First-principles data

Calculations on Zr3FeCu [Fmmm, no. 69] with SOGGA (remark: doubtful: it includes the strain energy of another functional's geometry) yield a ΔEf of -0.10 eV per atom. With PBEsol, we obtain for BaInGaO4 [Imma] an electron band mass of 0.28 m₀. Calculations on Ga5C3N [P6_3mc, no. 186] (keeping the Al5C3N lattice) with r2SCAN yield a bulk modulus of 223 GPa. With PBEsol, we obtain for TaHg3 [P-6m2, no. 187] (keeping the TaAu3 lattice) an elastic stiffness constant C13 of 186.2 GPa, an elastic stiffness constant C33 of 351.8 GPa, an elastic stiffness constant C44 of 65.21 GPa, a Poisson's ratio from the Hill-averaged bulk and shear moduli of 0.388, a longitudinal sound velocity vl (polycrystalline) of 4.090 km s⁻¹ and a transverse acoustic velocity vT in polycrystalline form of 1.747 km s⁻¹. Calculations on HfPd3Si5 [Imm2, no. 44] with r2SCAN yield a calculated density of 6.964 g/cc, an avg. NN distance rNN of 2.504 Å, a lattice constant a of 4.129 Å, a lattice parameter b of 12.52 Å, a lattice parameter c of 5.890 Å and a mean distance d_avg of the 10 nearest atoms from the Hf site of 2.809 Å. With PBEsol, we obtain for Mg8Pt4Pd2ZnIn [P2/m, no. 10] a ΔEf of -0.62 eV per atom. Calculations on Au2CdSiS2Se2 [C2, no. 5] with mTASK yield an electron band mass of 0.29 m₀. Calculations on Fe3SnSe2 [P6_3/mmc, no. 194] with rVV10 yield a total magnetic moment per atom of 1.11 μB/atom. With PBEsol, we obtain for Mn2Ge [P63/mmc] (spins ferromagnetic) a density of states N(E) averaged over approximately EF ± 0.4 eV of 0.958 states/eV per atom, a spin polarization ratio near the Fermi energy of -11.92 % and a largest on-site spin moment of 2.158 μB. With HSE06, we obtain for ZnO [P3m1, no. 156] a calculated direct gap Eg,dir of 2.450 eV and a median photon energy of the optical transitions of 10.22 eV. When ZnO (P63mc) is measured, the band gap is 3.44 eV. With r2SCAN, we obtain for Zr5NbC5 [C2/m, no. 12] (uniaxial strain ε = +0.75% along [001]) a density of states N(E) averaged over approximately EF ± 0.4 eV of 0.314 states/eV per atom, an energy relative to the unstrained structure of 0.843 meV per atom and a stress along the uniaxial loading direction (positive for tension) of 2.630 GPa. With BEEF-vdW, we obtain for Rb2GeCl4 [C2/m, no. 12] (keeping the Rb2SnCl4 lattice) a calculated E_gap of 2.73 eV.